| compound | space group | case | theory | MLIP-BTE ⟨κ$_{lat}$⟩ at 300 K [W/mK] | lattice contribution to the thermal conductivity at 300 K, maximum over all directions (Boltzmann transport, machine-learnt potential) [W/mK] | smallest principal value of the MLIP-based BTE lattice thermal conductivity tensor at 300 K [W/mK] | ratio of κ$_L$ along the most conductive direction to that along the least conductive at 300 K (Boltzmann transport, ML interatomic potential) | isotropic average of κ$_l$ at 300 K in the absence of isotopic disorder (MLFF-based Boltzmann transport calculation) [W/mK] | average phonon linewidth-to-frequency ratio at 300 K from the Boltzmann transport equation with a machine-learned interatomic potential [%] |
|---|---|---|---|---|---|---|---|---|---|
| ScAuSi | F-43m | temperature: 300 | Boltzmann equation in PET-MAD, on a structure that the potential relaxed and DFT didn't | 11.99 | 11.99 | 11.99 | 1.00 | 12.04 | 0.85 |